DFT results

Task: estimate the rVV10 result for PbTiCl6 [Pmma, no. 51].
Answer: N(E) within ~0.4 eV of EF 0.644 states/eV per atom, spin polarization near the Fermi level 15.37 % and maximum spin magnetic moment on a single atom 0.156 μB